Calculated properties

r²SCAN+rVV10 predicts that a surface Ti atom (bonded to 9 Ti, and to C of the adsorbate; level with the adsorbate-free surface's top heavy atom) beside reacted SiMe3(NMe2) (split into C5H14NSi (on Ti) and H (on Ti)) on bare Ti(0001) (coverage 0.84 per nm²) (remark: other products may be lower) has a Ti-Ti bond length (min) of 2.77 angstrom, a largest bond length d(Ti–Ti) of 2.97 angstrom and a Ti–C bond length to the adsorbate of 2.43 angstrom.